{"compound": "BiScS₂", "space_group": "R3̄m, No. 166", "method": "r²SCAN", "real part of the dielectric function at 633 nm": 9.6, "optical dielectric constant (imaginary part, 633 nm)": 6.3}
{"compound": "Sc₆GeTe₅", "space_group": "C2/m, No. 12", "method": "r²SCAN", "electronic density of states at the Fermi level N(EF) [per eV per atom]": 0.64}
{"compound": "In2SnTe4", "space_group": "I-4", "method": "HSE06", "calculated Eg [eV]": 0.70}
{"compound": "Zr₂CP", "space_group": "P6₃/mmc, No. 194", "method": "r²SCAN", "average Bader volume of Zr [Å3]": 12.6, "average Bader volume of C [Å3]": 15.7, "average Bader volume of P [Å3]": 22.4}